{"formula": "dangling bond on an O atom bonded to two Al, near the interface between amorphous Al2O3 and 1L MoS2", "case": "1.2 Å into the a-Al2O3 from interface 1", "xc": "HSE06+D3(BJ)", "remark": "one site in one model; a metastable level; the defect moves or rebonds away from this site; includes a wider rearrangement of the stack; not converged with the cell's size; its depth differs with its charge; this method missed its lab check", "Fermi level at the +1/0 charge-state crossover, relative to the monolayer MoS2 VBM [eV]": 1.23, "transition level below conduction band of monolayer MoS2 (+1/0) [eV]": 0.89, "ε(+1/0) − E_VBM, a-Al2O3 [eV]": 1.82, "separation between the amorphous Al2O3 conduction-band edge and the +1/0 trap level, EC − Et [eV]": 3.62}
{"formula": "interstitial hydrogen close to the interface of a-HfO2 on 1L MoS2", "case": "at a depth of 4.3 Å in amorphous HfO2 from interface 1, bonded to 1 Hf + 1 O for q = +1 and to 2 Hf for q = -1", "xc": "HISS", "remark": "one site in one model; one charge is only metastable; the same calculation in HSE06 missed its lab check", "Fermi level at the +1/0 charge-state crossover, relative to the monolayer MoS2 VBM [eV]": 5.08}
{"formula": "O vacancy near the interface of a-SiO2 on ML MoS2", "case": "distance to interface 1 = 2.7 Å, in a-SiO2, Si coordination number 2", "xc": "r2SCAN+rVV10", "remark": "one site in one model; one charge is only metastable; not converged with the cell's size; the same calculation in HSE06 missed its lab check", "Fermi level at the +2/0 charge-state crossover, relative to the monolayer MoS2 VBM [eV]": -0.20}